InRhV2O8 (C2/m), N on O's site
functional: DFT (r2SCAN)
room-temperature width of the acceptor's emission band: 0.42 eV
defect's Huang-Rhys factor: 5.2